{"compound": "monoclinic LuCuSeS", "space_group": "P2₁/m", "method": "r²SCAN+D4", "magnetic moment per atom [μB per atom]": 0.00}